compound & symmetry & case & method & net magnetic moment μ [μ_B/atom] \\
\hline
Ba$_2$GdO$_6$Sb & Fm$\bar{3}$m, no. 225 & - & DFT-PBEsol & 0.7 \\
CuGe$_2$MnSr & I$\bar{4}$m2, no. 119 & +2% uniaxial deformation along [001] & HSEsol & 0.8 \\
Fe3Ni5 & R-3m & at 7.5 GPa & DFT-PBEsol & 1.3 \\
ScPtCo2 & P4/mmm & - & r2SCAN-L & 0.7 \\